LAK ΔSCF on r²SCAN geometries gives a Ga atom (neighbours O at 1.83, 1.83, 1.87 and 1.88 Å; nearest metal Ga at 2.96 Å; 2.4 Å from the defect) at interstitial H (charge +1; as a hydroxyl; nearest metals Ga at 2.4 Å, Zn at 2.5 Å, Zn at 2.7 Å, Zn at 2.8 Å and Ga at 3.0 Å) in InGaZnO₄ with an amorphous structure (remark: not checked against measurements; a learned potential made the glass; without the cell's charged background, about 0.2 eV higher per unit of positive charge) a XPS chemical shift ΔEb of the Ga 2p level relative to its mean in the defect-free film of 0.51 eV.